Calculated properties

Calculations on HI adsorbed on a MnP-type RhSi(011) slab (axes b < a < c), Si-terminated and precovered with 8.8 I per nm² (supercell area of 1.58 nm²) with RPBE//rev-vdW-DF2 (remark: the same calculation in rev-vdW-DF2 missed its lab check on clean surfaces; an adsorbed state may be short-lived; it binds differently on the clean surface) yield an E_ads − E_ads(clean surface), positive if weaker of 0.03 eV.
Calculations on gaseous GaCl3(PH3) (name: trichloro(phosphine)gallium) with binary-encounter-Bethe (BEB) theory on G0W0 levels//ωB97X-D3(BJ) (remark: not checked against measurements) yield a k_ion (Maxwellian electrons, kBT = 2 eV) of 3.7e-16 m³/s, a k_ion (Maxwellian electrons, kBT = 3 eV) of 3.5e-15 m³/s, a k_ion (Maxwellian electrons, kBT = 5 eV) of 2.4e-14 m³/s and a k_ion (Maxwellian electrons, kBT = 10 eV) of 1.3e-13 m³/s.